When the gas-phase dissociative electron attachment e⁻ + SbH(NEtMe)2 → Sb(NEtMe)2⁻ + H is calculated with B2GP-PLYP-D3(BJ)//ωB97X-D3(BJ) (remark: not checked against measurements), the reaction threshold energy from thermochemistry at 0 K is 1.58 eV. We ran TASK on r²SCAN geometries on R3m InGaZnO₄ with 25% of the In atoms replaced by Pb (3.1×10²¹ cm⁻³) (gallium and zinc occupying different crystal layers, neutral dopant superlattice, r2SCAN cell parameters of the undoped host, SOC excluded) (remark: not checked against measurements; its carriers are neither clearly free nor bound) and found that its calculated mean energy of the majority-spin Pb s level in the gap relative to the VBM is 1.79 eV, its calculated bottom of the majority-spin Pb s level in the gap above the valence band edge is 1.06 eV, its calculated highest energy of the majority-spin Pb s-like gap state above the top of the valence band is 2.03 eV, its percent occupancy of the majority-spin Pb s level in the forbidden gap is 80 % and its Pb site projection of the spin-majority Pb s-derived gap state is 37 %. When W migration by the vacancy mechanism in RhSi (space group Pnma) (on Rh's site, paired with a vacancy of Rh, axes b < a < c) is calculated with PBEsol on r²SCAN geometries (remark: not checked against measurements; an upper bound; activation energies built on it missed their lab check), the energy barrier for migration parallel to [010] is 2.74 eV, the upper bound on Em for in-plane migration in (001) is 2.97 eV, the upper bound on the migration barrier for three-dimensional diffusion is 3.62 eV and the E_saddle,max (solute hops) − E_min (solute–vacancy pair) is 2.38 eV. When an O atom (bonded to 2 In and 2 Ga; 3.28 Å from the defect) at an O vacancy (charge 0; the missing O was bonded to 3 Ga; nearest metals Ga at 1.4 Å, Ga at 1.8 Å, Ga at 2.2 Å, Ga at 3.4 Å and Ga at 3.4 Å) in amorphous InGaO_x (In/Ga = 1/5) is calculated with DFT-r2SCAN (remark: not checked against measurements; a learned potential made the glass; with the core hole its sign may differ), the initial-state O 1s core-level binding energy shift relative to the O average in the defect-free film is -0.17 eV and the initial-state ΔBE(O 1s) vs. the same atom without the defect is -0.08 eV. We ran LAK with a full core hole on r²SCAN geometries on an O atom (neighbours Ga at 1.77 Å (which has 3 O), Ga at 1.83 Å (4 O), Zn at 2.08 Å (5 O); 3.12 Å from the defect) at an O vacancy (charge +2; the missing O was bonded to 1 In, 1 Ga and 1 Zn; nearest metals In at 2.1 Å, Ga at 2.4 Å, Zn at 2.7 Å, Ga at 3.6 Å and Ga at 3.7 Å) in amorphous InGaZnO₄ cooled from the melt at 3 K/ps (convolved with a 1 eV broadening function, energies calibrated on the observed peak of ZnO) (remark: not checked against measurements; a learned potential made the glass; includes a lasting rearrangement of the glass) and found that its peak absorption cross section at the oxygen K edge (1st peak out of 5) is 0.38 Mb, its peak absorption cross section at the oxygen K edge (2nd peak out of 5) is 1.04 Mb, its O K-edge XAS peak height (absolute cross section, 3rd of 5 peaks) is 0.88 Mb, its O K-edge NEXAFS peak height (absolute cross section, 4th of 5 peaks) is 0.43 Mb and its O K-edge NEXAFS peak height (absolute cross section, 5th of 5 peaks) is 0.40 Mb. We ran PW6B95-D3(BJ)//ωB97X-D3(BJ) on the gas-phase conversion of Pt(CH₃)₂(CO)₂ to Pt(CH₃)Br(CO)₂ via protonolysis by HBr with release of CH₄ (remark: the same calculation in ωB97M-V missed its lab check on activation energies) and found that its ΔH‡(298 K) relative to separated reactants on the singlet surface is 65.1 kJ mol⁻¹. We ran HSE06 on r²SCAN geometries on an O atom (bonded to 2 In and 1 Ga; 2.93 Å from the defect) at an O vacancy holding one H (charge -1; as H on metal; the missing O was bonded to 2 In and 1 Ga; nearest metals Ga at 1.5 Å, In at 2.0 Å, In at 2.6 Å, In at 3.2 Å and Ga at 3.2 Å) in amorphous In-Ga oxide (In:Ga = 2:1) (remark: such values missed their lab check; a learned potential made the glass; it may ionize in a larger cell; metals trap two of the electrons, and in HSE06 such forms are almost never as stable as charge +1) and found that its ¹⁷O quadrupolar coupling constant C_Q is 6.14 MHz. We ran ωB97M-V/C-PCM//B3LYP-D4 on aqueous H₂O₂–F⁻ oxidation of the Si–H bond of SiH₂(GeH₃)–H as a molecular model of SiGe (3 additional explicit water molecules, 1 M preassociated etchant, stepwise oxidation) (remark: this method missed its lab check) and found that its ΔG(separated reactants → reactant complex) at 25 °C is 34.5 kJ mol⁻¹, its Gibbs activation energy ΔG‡ of TS1 measured from the separate reactants (2 H transfers with formation of the Si-O bond, 25 °C) is 71.1 kJ mol⁻¹, its G(adduct intermediate) − G(separated reactants) at 25 °C is 63.6 kJ mol⁻¹, its second transition-state free energy at 25 °C for oxygen–hydrogen bond formation with hydrogen transfer and cleavage of the Si–H and O–O bonds, referenced to infinitely separated reactants is 122.4 kJ mol⁻¹ and its product-complex free energy at 25 °C, referenced to the free reactants is -392.4 kJ mol⁻¹. When an S vacancy near the interface of amorphous Al₂O₃ on single-layer MoS₂ (1.5 Å deep in single-layer MoS₂ (interface 2), Mo-coordinated site, CN = 3) is calculated with HSE06+D3(BJ) (remark: one site in one model; this method missed its lab check), the mass-weighted structural difference between the equilibrium geometries in charge states +1 and 0 is 2.1 amu^½ Å. When a C atom (bonded to H and 2 C, and to 2 Mo of the surface) of intact adsorbed (benzene)(1,3-cyclohexadiene)ruthenium on Mo(110), with half a layer of O in threefold hollows (2×1) (coverage 0.89 per nm²) is calculated with RPBE ΔSCF on r²SCAN+rVV10 geometries (remark: not checked against measurements; partly dissociated, with a bond stretched by over 18%; at best metastable, as a reacted form is lower), the core-level C 1s binding-energy shift (relative to C bonded to H, 2 C and Ru in gaseous Ru(C6H6)(chd), a mean over 6 such atoms, after adding the adsorbate-free surface's work function) is -1.21 eV. We ran PBEsol on r²SCAN geometries on Li on Ta's site in amorphous Ta50N32O18 (mean over sites) (remark: not checked against measurements; a learned potential made the glass; other atoms move most in some hops; sites were chosen for an easy hop of the host's atom) and found that its Em into a neighbouring V_Ta is 0.26 eV. We ran rev-vdW-DF2//r²SCAN+rVV10 on CoCp(CO)2 adsorbed on bare MgO(100) (coverage 0.71 per nm², intact) (remark: not checked against measurements) and found that its E_ads (negative for stable adsorption) is -0.57 eV. We ran r²SCAN+rVV10 on the ligand transfer F* + HI → I* + HF, which hands I to a top In atom (originally bonded to 6 F) on (011̄2) InF₃ (1.17 nm² supercell) and found that its zero-point vibrational energy correction to the barrier from the adsorbed state is -0.03 eV, its change in zero-point energy from the separated reactants to the transition state is 0.01 eV, its zero-point correction to the adsorption energy before reaction is 0.04 eV and its ZPE correction to the reaction energy (separated reactants → separated products) is 0.06 eV. When Ga₂SSe₂ monolayer, α-In₂Se₃ structure, sulfur-gallium-selenium-gallium-selenium from the bottom (geometry optimized from a polar guess, CN 4 metal at the bottom and CN 6 metal at the top) is calculated with DFT-PBEsol (remark: not checked against measurements), the unit cell length a is 3.702 Å, the separation of the two outermost atomic planes is 6.20 Å, the zX,mid − (zM1 + zM2)/2 is 0.370 Å, the P_2D (out of plane, positive upward) is -9.06 pC/m and the V(top vacuum) − V(bottom vacuum) is -1.023 V. We ran LAK on r²SCAN geometries on InGaZnO₄ (R3m) doped with hafnium to 4.9×10²⁰ atoms/cm³ (4% of the indium sites) (layered crystal, Ga and Zn never sharing a layer, neutral dopant supercell, cell not relaxed after doping (undoped r2SCAN lattice), 3m site, no spin-orbit) (remark: not checked against measurements; another form is close in energy, and other methods may prefer it) and found that its number of free electrons per dopant atom is 1. When Zr in place of one Al atom 1.1 Å below the Al-terminated Al3Ti(110) surface is calculated with rev-vdW-DF2 (remark: this method missed its lab check on pure metals), the ΔE_sub (Zr from Zr(s), Al to Al(s)) is 0.44 eV and the segregation energy E_seg with respect to the same type of site at a depth of 4.0 Å (negative if this site is favoured) is 0.02 eV.